Crystal & Case & Method & Remark & Quadrupole coupling C_Q of ¹¹⁵In [MHz] \\
\hline
InGaZnO$_{4}$ in a low-density amorphous state at 4.75 g/cm³ & In atom (bonded to 6 O; 3.94 Å from the defect) at an O vacancy (charge 0; the missing O was bonded to 3 In; nearest metals In at 1.8 Å, In at 1.9 Å, In at 2.3 Å, Ga at 3.2 Å and Zn at 3.6 Å) & LAK on r2SCAN geometries & such values missed their lab check, which had only other elements; a learned potential made the glass & 246 \\